Calculated properties

Formula, Symmetry, System, Theory, Remark, Result
Mo, Im-3m, "randomly placed Rh atoms on Mo sites, 12.0 per 100 lattice sites, atoms at rest, averaged over directions", r2SCAN + Kubo-Greenwood on PBEsol geometries, -, residual electrical resistivity 45.6 μΩ cm; specific residual resistivity of the defects ρ0/c 3.8 μΩ cm per % of sites
structurally amorphous LaSi2, -, "melt-quenched, frozen ions", LDA + Kubo-Greenwood on PBEsol geometries, the same calculation in r2SCAN missed its lab check on glasses; such Si-rich glasses come out far too low; a learned potential made the glass, residual electrical resistivity 228 μΩ cm
elemental tantalum, "Im-3m, No. 229", "random substitution of tantalum by gallium, 3.0 defects per 100 lattice sites, static lattice, directionally averaged", LDA + Kubo-Greenwood on PBEsol geometries, -, residual electrical resistivity 16.4 μΩ cm; specific residual resistivity of the defects ρ0/c 5.5 μΩ cm per % of sites
amorphous Ti36Si24N40, -, "melt-quenched, atoms at rest", LDA + Kubo-Greenwood on PBEsol geometries, "the same calculation in r2SCAN missed its lab check on glasses; the true value may be far higher, owing to localization; glasses richer in Si come out far too low; quenched so fast that a real film may be bonded otherwise; not fully relaxed; a learned potential made the glass", residual electrical resistivity 299 μΩ cm
copper dialuminide, "I4/mcm, No. 140", "random substitution of aluminum by argon, mean over directions with stationary atoms, defect-to-lattice-site ratio 6.2:100, or 9% of the aluminum positions", r2SCAN + Kubo-Greenwood on PBEsol geometries, "the lattice partly rebuilt itself on relaxing; a cell changed shape, which a film might not allow; not fully relaxed", residual electrical resistivity 65.2 μΩ cm; specific residual resistivity of the defects ρ0/c 11 μΩ cm per % of sites
rhodium aluminide, "Pm-3m, No. 221", "random substitution of rhodium by fluorine, mean over directions with stationary atoms, defect-to-lattice-site ratio 6.1:100, or 12% of the rhodium positions", LDA + Kubo-Greenwood on PBEsol geometries, many defects may have changed form on relaxing, residual electrical resistivity 118 μΩ cm; specific residual resistivity of the defects ρ0/c 19 μΩ cm per % of sites
copper, "Fm-3m, No. 225", "random substitution of copper by rhenium, 12.0 defects per 100 lattice sites, static lattice, directionally averaged", PBEsol + Kubo-Greenwood, -, residual electrical resistivity 145 μΩ cm; specific residual resistivity of the defects ρ0/c 12 μΩ cm per % of sites
nickel monoaluminide, "Pm-3m, No. 221", "random substitution of aluminum by tin, mean over directions with stationary atoms, defect-to-lattice-site ratio 6.1:100, or 12% of the aluminum positions", PBEsol + Kubo-Greenwood, -, residual electrical resistivity 4.5 μΩ cm; specific residual resistivity of the defects ρ0/c 0.73 μΩ cm per % of sites
Al, Fm-3m, "randomly placed Mg atoms on Al sites, 12.0 per 100 lattice sites, atoms at rest, averaged over directions", PBEsol + Kubo-Greenwood, -, residual electrical resistivity 4.4 μΩ cm; specific residual resistivity of the defects ρ0/c 0.37 μΩ cm per % of sites
wolfram, "Im-3m, No. 229", "random substitution of tungsten by niobium, 12.0 defects per 100 lattice sites, static lattice, directionally averaged", r2SCAN + Kubo-Greenwood on PBEsol geometries, "the extrapolation to zero broadening is over 20% unsure; spin-orbit coupling, which is left out, would probably raise it", residual electrical resistivity 3.9 μΩ cm; specific residual resistivity of the defects ρ0/c 0.33 μΩ cm per % of sites
structurally amorphous Ti72Al18C10, -, "melt-quenched, frozen ions", LDA + Kubo-Greenwood on PBEsol geometries, the same calculation in r2SCAN missed its lab check on glasses; a learned potential made the glass, residual electrical resistivity 177 μΩ cm
titanium monosilicide, "Pnma, No. 62", "random substitution of silicon by titanium, 12.0 per 100 lattice sites, i.e. 24% of the Si sublattice, ferromagnetic initialization, static lattice, directionally averaged, two-current model", LDA + Kubo-Greenwood on PBEsol geometries, "spin mixing could raise it; may be somewhat high, as the method gives the perfect crystal a resistivity too; the host has few or slow carriers, so it may be off severalfold; the lattice partly rebuilt itself on relaxing; a cell changed shape, which a film might not allow; relaxed without spin", residual electrical resistivity 178 μΩ cm; specific residual resistivity of the defects ρ0/c 15 μΩ cm per % of sites